With HSE06@PBE, we obtain for zinc-blende gallium(III) nitride (+1% biaxial strain in the (110) plane) a theoretical band gap of 2.84 eV. Experimentally, unstrained GaN (zincblende, F-43m) has a band gap of 3.3 eV (0 K, direct).

Calculations on C2SiZr in No. 186 (+1.2% biaxial strain in the (0001) plane) with HSEsol yield a theoretical band gap of 1.55 eV.

With PBE+D3, we obtain for Sb4Se3Te3 in Pm (-2% uniaxial strain along [100]) a theoretical band gap of 0.23 eV. As measured, unstrained Sb2Se1.5Te1.5 (alloy) has an optical gap of 0.09 eV (optical properties).

With GW (G0W0 from PBE), we obtain for BaTiO3 in Amm2 (+1% biaxial strain in the (001) plane) a theoretical band gap of 4.01 eV. In the lab, BaTiO3 (P4mm) shows a band gap of 3.3 eV (n-type).

Calculations on CGe7 in No. 156 (-0.8% biaxial strain in the (0001) plane) with GFN1-xTB (tight binding) yield a theoretical band gap of 0.00 eV.

Calculations on Bi2Pd3S2 in No. 166 (+3.6% shear strain between [0001] and [1-100]) with PBEsol yield a theoretical band gap of 0.00 eV.

Calculations on BeCdSSe in No. 8 with HSE06@PBE yield a theoretical band gap of 2.53 eV.

With GW (G0W0 from PBE), we obtain for ordered WSe1.5Te0.5 in No. 156 a theoretical band gap of 1.21 eV.